formula; space group; case; functional; remark; result
Yb2O2Se; P-3m1, #164; -; PBEsol+SOC; 4f levels left out; calculated band gap 1.11 eV
ordered In0.5Ga0.5As0.5Sb0.5; P4mm, #99; -0.75% biaxial strain in the (001) plane; SevenNet-0 (machine-learned potential); -; "strain energy E_s 0.248 meV atom⁻¹; average in-plane stress (σ_xx + σ_yy)/2 (tensile > 0) -0.155 GPa"
In7P6Sb; R3m, #160; +1.5% shear strain between [1-100] and [11-20]; HSE06 hybrid DFT; -; calculated band gap 0.00 eV
La3In2; Immm, #71; -; HSE06 hybrid DFT; -; "density of states within about 0.2 eV of the Fermi energy 0.647 states/eV per atom; G_H 23.12 GPa; E_Hill 58.64 GPa; polycrystalline Poisson's ratio ν (Hill average) 0.268; longitudinal wave speed c_L in a polycrystal 3.320 km/s; polycrystalline transverse sound velocity 1.869 km/s"
Cd6Te5Se; Cm, #8; +2.25% biaxial strain in the (010) plane, other dimensions held; r2SCAN meta-GGA; -; "strain energy E_s 9.666 meV atom⁻¹; average in-plane stress (σ_xx + σ_yy)/2 (tensile > 0) 1.924 GPa"
In4BiSb3; P-43m, #215; -; DFT (PBEsol); -; bulk modulus B 41 GPa
ordered In0.6Ga0.4P0.6As0.4; Imm2, #44; -; BEEF-vdW; -; atomic volume 25.6 Å³/atom
SrSn3O4; P-62c, #190; on the lattice of BaSn3O4; HSE06 hybrid DFT; -; calculated band gap 2.65 eV
ordered Mg0.5Zn0.5I; P63/mmc, #194; -; vdW-DF3-opt2; -; harmonic average of the effective mass of holes over crystal directions 1.202 mₑ
ordered In0.375Ga0.625P0.25As0.75; R3m, #160; +3.6% shear strain between [1-100] and [0001]; DFT (PBEsol); -; lowest Γ-point phonon frequency excluding acoustic modes (imaginary reported as negative) 24.88 cm-1
Nb3CN2; I4/mmm, #139; -; PET-OMAD-S (machine-learned potential); -; lowest Γ-point phonon frequency excluding acoustic modes (imaginary reported as negative) 112.2 cm-1
ordered SnP0.5As0.5; R3m, #160; -; TM; -; CBM effective mass 0.37 mₑ
La3SeS2; P-3m1, #164; -; HSE06 hybrid DFT; -; calculated band gap 0.00 eV
Ti2TaAu; Ama2, #40; -; DFT (PBEsol); -; heat of formation -0.33 eV/atom
BaCo2F6; P-31m, #162; +2.4% uniaxial strain along [11-20]; DFT (PBEsol); -; atomic volume 15.3 Å³/atom
TaCu2Al; P4mm; -; r2SCAN meta-GGA; -; "lattice parameter a 2.842 Å; unit-cell edge length c 6.853 Å; ρ_calc 10.05 g/cm^3; mean nearest-neighbour distance 2.557 Å"